Simulation summary

## LaRhAl4 in Cmcm
r2SCAN results
bare plasma frequency ωpl: 4.29 eV
rms electron group velocity at EF: 6.43 ×10⁵ m/s
ρ0λ product: 18.3 ×10⁻¹⁶ Ω m²
smallest intraband plasma frequency: 2.63 eV
maximum plasma frequency: 5.40 eV
resistivity scaling figure of merit ρλ for the best axis: 11.2 ×10⁻¹⁶ Ω m²

## PaHf2Se6 in C2/m
HSE06 results
computed electronic band gap: 0.80 eV

## KNaRuO4 in P21/m
r2SCAN results
ΔHf: -1.41 eV per atom

## MnNb3Te6 in P6322
r²SCAN+rVV10 results
mean Bader charge on manganese atoms: 0.96 e
mean Bader charge on niobium atoms: 1.14 e
mean Bader charge on tellurium atoms: -0.73 e